Calculated properties

| Compound | Space group | Case | Method | Remark | Result |
|---|---|---|---|---|---|
| MgSc4Ir2Cu | R-3m | neutral point defect V_Sc (next to 1 Cu, 4 Ir, 3 Mg and 6 Sc), 32-atom supercell, elemental reference states | r²SCAN+SOC | doubtful: it includes the strain energy of another functional's geometry | defect formation energy 1.02 eV |
| SiBiTe3 | - | point defect Sn_Bi in a sheet, 25% Sn-doped | DFT-PBEsol | - | WF 4.80 eV |
| TiAl8 | I4/mmm | - | EAM (force field) | - | compression modulus 100 GPa |
| ilmenite-type zinc metasilicate | R-3 | point defect Na_Zn, on 1 of 8 sublattice sites | DFT-PBEsol | - | energy of substitution 1.50 eV |
| CaPt7Sb2P2 | I4/mmm | neutral point defect V_P, periodic cell with 24 atoms | r²SCAN+SOC | doubtful: the average over energy may be far from the value at the Fermi level itself, and can even change the other way | density of states within about 0.4 eV of the Fermi energy 0.358 states/eV per atom |
| VNbO4(010) | Cmm2 | 10.0 Å thick | optB88-vdW | - | net magnetic moment μ 0.29 μ_B/atom |
| IrAl3 | P63/mmc | point defect Hf_Ir, 25% Hf-doped | DFT-PBEsol | - | density of states within about 0.4 eV of the Fermi energy 0.295 states/eV per atom |
| ZrPtSe2Te2 | P-3m1 | point defect Bi_Pt, on 1 of 4 sublattice sites | r²SCAN+rVV10 | - | unit-cell edge length a 3.903 Å; lattice parameter c 12.59 Å; average of the 6 shortest interatomic distances from the doping site 2.965 Å; per-atom volume change ΔV/V0 5.069 % |
| corundum-type vanadium sesquioxide(10-11) | R-3c | 7.9 Å thick | DFT-PBEsol | - | density of states within about 0.2 eV of the Fermi energy 0.507 states/eV per atom; DOS spin polarization near EF 21.71 %; maximum atom-resolved spin moment 0.383 μB |
| La2PtGa(100) | P21/m | 5.7 Å thick | DFT-HSE06 | - | density of states within about 0.2 eV of the Fermi energy 0.741 states/eV per atom |
| SrYSe2F(100) | P4/nmm | 6.1 Å thick | HISS | doubtful: it includes the strain energy of another functional's geometry | surface energy γ 0.87 J/m2 |
| Ru5Pt3 | Cmm2 | neutral point defect V_Pt (site 2 of 2), 32-atom supercell, Ru-rich conditions | r²SCAN+SOC | doubtful: it includes the strain energy of another functional's geometry | defect formation energy 1.75 eV |
| calcium tin oxide Ca2SnO4 | Pbam | tin-site rhenium, 1 out of 4 | MS1 | doubtful: it includes the strain energy of another functional's geometry | energy of substitution 2.32 eV |
| CaPtP(110) | Pmc21 | 7.7 Å thick | DFT-r2SCAN | - | surface energy γ 1.35 J/m2 |
| HfZr2(11-20) | P6/mmm | 9.9 Å thick | DFT-r2SCAN | - | surface energy γ 1.94 J/m2 |
| Si4Ge3Sn | Amm2 | neutral point defect V_Si (next to 4 Si), 32-atom supercell, elemental reference states | DFT-r2SCAN | - | defect formation energy 1.63 eV |
| EuCo2Si2 | I4/mmm | - | HSE12 | - | density of states within about 0.4 eV of the Fermi energy 0.231 states/eV per atom; DOS spin polarization near EF 13.12 %; maximum atom-resolved spin moment 6.948 μB |
| alpha-diplatinum silicide | - | point defect Hf_Pt, on 1 of 16 sublattice sites | DFT-HSE06 | - | density of states within about 0.4 eV of the Fermi energy 0.249 states/eV per atom |
| UPtSn | P-62m | - | DFT-HSE06 | - | calculated band gap Eg 0.00 eV |
| MgCd2Hg4Te7 | Cm | - | DFT-PBEsol | - | calculated ε(lowest unoccupied) − ε(highest occupied) 0.000 eV |
| SnGe2N4 | I-42d | neutral point defect Sn_Ge, 28-atom supercell, elemental reference states | vdW-DF-C09 | doubtful: it includes the strain energy of another functional's geometry | defect formation energy 1.04 eV |
| tetragonal Heusler FeRh2Sn(100) | - | 4.1 Å thick | HSE03 | - | density of states within about 0.2 eV of the Fermi energy 0.570 states/eV per atom; DOS spin polarization near EF -25.93 %; maximum atom-resolved spin moment 3.688 μB |
| TiNiAl2(11-20) | P3m1 | 7.0 Å thick | HISS | - | WF 3.65 eV |
| Ti4N3 | R-3m | S substituting for N (site 2 of 2), 1 in 12 | DFT-HSE06 | doubtful: the average over energy may be far from the value at the Fermi level itself, and can even change the other way | density of states within about 0.4 eV of the Fermi energy 0.338 states/eV per atom |